{"compound": "wurtzite GaN", "system": "vacancy–beryllium complex (V_{Ga}–Be_{Ga}), charge -1, spin 3/2, about C1 symmetry, nucleus: Ga with 4 N at 1.92 to 1.95 Å, 5.23 Å from the atom with the most spin", "method": "DD-PBE0 on HSE06 geometries", "remark": "the isotropic part lacks core polarization", "⁶⁹Ga isotropic hyperfine coupling [MHz]": -31.8, "b(⁶⁹Ga) (axial hf term, A∥ = a + 2b) [MHz]": 0.26}